Calculated properties

Crystal; System; Functional; Remark; Ga 2p3/2 relative binding energy (substrate line set to zero) [eV]; ΔBE_initial(Ga 2p3/2) vs. substrate peak [eV]; Ga 2p3/2 final-state shift vs. the substrate line [eV]
InGaZnO4 (amorphous, bare surface); "surface Ga atom (bonded to 4 O, and to N of the adsorbate; 1.7 Å below the adsorbate-free surface's top heavy atom) beside intact adsorbed ZrCp(NMe2)3, adsorbate coverage of 0.86 per nm²"; r2SCAN ΔSCF on r2SCAN+rVV10 geometries; "its lab check passed, but had no case like this; one small patch, and a learned potential made the glass; at best metastable, as a reacted form is lower"; -0.22; -0.24; 0.02